First-principles data

At the r2SCAN on HSE06 geometries level, F on O's site in monoclinic ZrO2 (P21/c) (charge 0, spin 1/2, on the O site with 3 Zr at a mean 2.09 Å, about C1 symmetry, nucleus: Zr with 7 O at 2.08 to 2.27 Å, 3.25 Å from the atom with the most spin) (remark: hardly checked against measurements for such a metal; much of the isotropic part may be the PAW potential's error; the isotropic part is numerically unsure by about 3 MHz; the orbital term is left out, and may be large; the isotropic part lacks core polarization; in a test radical the isotropic part was over 25% off the all-electron value) shows an isotropic ⁹¹Zr hyperfine coupling a of 25.9 MHz.